Computed values

r²SCAN+D3(BJ) run on YHBrI (P-6m2), point defect Hf_Y (site 2 of 2), 1 in 8 finished: total magnetization of the cell = 1.001 μB, maximum site-projected spin moment = 0.293 μB